Simulation summary

compound & space group & experiment & functional & remark & formation energy from the elements [eV per atom] \\
\hline
La$_{2}$AgGa$_{10}$ & C2/m & - & MS1 & doubtful: it includes the strain energy of another functional's geometry & -0.46 \\
Fe$_{13}$Co$_{2}$Pt & P4/mmm & - & WC & doubtful: it includes the strain energy of another functional's geometry & -0.03 \\
Mg$_{2}$Ge & P$\bar{6}$2m & Mg2Ge (Fm-3m): formation enthalpy = -115 kJ/mol & DFT (PBEsol) & - & -0.24 \\
Mg$_{2}$Au$_{4}$CuSn & R$\bar{3}$m & - & r2SCAN meta-GGA & - & -0.31 \\
Pd$_{8}$InGa$_{2}$ & Immm & - & PET-OMAD-S (machine-learned potential) & - & -0.50 \\
Mn$_{3}$CoFe$_{6}$Ni$_{6}$ & I4mm & - & DFT (PBEsol) & - & 0.05 \\
Hf$_{5}$ZrMnZn$_{5}$ & Imm2 & - & r2SCAN+rVV10 & doubtful: it includes the strain energy of another functional's geometry & -0.23 \\
InSbSSe2 & P3m1 & - & revTPSS & doubtful: it includes the strain energy of another functional's geometry & -0.41 \\
In$_{2}$Te$_{3}$ & R$\bar{3}$c & In2Te3 (F-43m): formation enthalpy = -45.8 kcal/mol (298 K) & DFT (PBEsol) & - & -0.20 \\
BaMo$_{3}$Te$_{3}$ & P6$_{3}$/m & - & PET-MAD-S 1.6 (machine-learned potential) & - & -0.74 \\
Li$_{3}$Ag$_{8}$ & C2/m & - & vdW-DF-cx & doubtful: it includes the strain energy of another functional's geometry & -0.12 \\
Fr3RbCuAg3 & Fmmm & - & DFT (PBEsol) & - & 0.35 \\
K$_{4}$H$_{3}$F & I4/mmm & - & rMS-RPBEl & doubtful: it includes the strain energy of another functional's geometry & -0.77 \\
Y$_{2}$FeCo$_{3}$ & P6$_{3}$/mmc & - & optPBE-vdW & doubtful: it includes the strain energy of another functional's geometry & -0.17 \\
Y$_{3}$ScAl$_{4}$O$_{12}$ & Pm & - & DFT-LDA & doubtful: it includes the strain energy of another functional's geometry & -3.70 \\
CaInN & P4/nmm & - & DFT (PBEsol) & - & -0.61 \\
AuBiAs & P2$_{1}$3 & - & r2SCAN+rVV10 & - & 0.00 \\
WCl$_{4}$ & C2/m & formation enthalpy = -443 kJ/mol (298 K) & r2SCAN+D3(BJ) & - & -1.07 \\
NiCuTe & P4/nmm & - & DFT (PBEsol) & - & -0.09 \\
Ge$_{4}$SeTe$_{2}$S & Cm & - & PET-MAD-S 1.6 (machine-learned potential) & - & -0.09 \\
RhAu$_{2}$Zn$_{3}$ & P4/mmm & - & GAM & doubtful: it includes the strain energy of another functional's geometry & -0.27 \\
TiVMn$_{2}$S$_{8}$ & P$\bar{1}$ & - & HSE06 hybrid DFT & doubtful: it includes the strain energy of another functional's geometry & -0.88 \\
SrAsO$_{3}$ & C2/m & - & DFT (PBEsol) & - & -2.03 \\
Ba$_{2}$UMnS$_{2}$O$_{4}$ & I4/mmm & - & HSE06 hybrid DFT & doubtful: it includes the strain energy of another functional's geometry & -2.60 \\
Cu$_{12}$Ga$_{3}$Ge & Fmm2 & - & r2SCAN meta-GGA & - & -0.08 \\
Y$_{4}$SnSbSe$_{2}$ & P2/m & - & DFT-LDA & - & -1.51 \\
SrCo$_{2}$Ga$_{2}$ & P4/nmm & - & DFT (PBEsol) & - & -0.17 \\
W$_{2}$V$_{2}$S$_{5}$Se$_{3}$ & P3m1 & - & rVV10 & - & -0.79 \\
Fr$_{3}$Cu$_{3}$Sb$_{2}$ & R$\bar{3}$m & - & N12 & - & -0.08 \\
ZrV$_{2}$O$_{7}$ & Pa$\bar{3}$ & - & r2SCAN+D3(BJ)-ATM & - & -2.88 \\
NbNiSi & Pnma & - & vdW-DF-cx & doubtful: it includes the strain energy of another functional's geometry & -0.74 \\
B$_{4}$PN$_{3}$ & Imm2 & - & rev-vdW-DF2 & - & -0.74 \\